Calculated properties

Formula	Case	Method	Remark	Barrier to hop into a neighbouring Ta vacancy [eV]
Cu atom occupying an Ta site in amorphous Ta₃₆Si₁₄N₅₀	mean over sites	r2SCAN	not checked against measurements; a learned potential made the glass; some hops don't start from their lowest state; the glass settled further at some sites; only 1 site gave a value; sites were chosen for an easy hop of the host's atom	0.08
P on Ta's site in amorphous Ta2N	mean over sites	r2SCAN	not checked against measurements; a learned potential made the glass; only 2 sites gave a value; sites were chosen for an easy hop of the host's atom	0.71
K atom occupying an Ta site in amorphous TaN	mean over sites	r2SCAN	not checked against measurements; a learned potential made the glass; other atoms move most in some hops; some hops don't start from their lowest state; only 1 site gave a value; sites were chosen for an easy hop of the host's atom	0.06
In atom occupying an Ta site in amorphous Ta₃₆Si₁₄N₅₀	mean over sites	r2SCAN	not checked against measurements; a learned potential made the glass; other atoms move most in some hops; only 1 site gave a value; sites were chosen for an easy hop of the host's atom	0.60